{"compound": "F2LaS2Sb", "space_group": "Pmn21, No. 31", "system": "under biaxial strain of +2.25% in the (001) plane, other dimensions fixed", "method": "DFT (r2SCAN)", "energy relative to the unstrained structure [meV per atom]": 7.391, "⟨σ∥⟩ (tension positive) [GPa]": 2.446}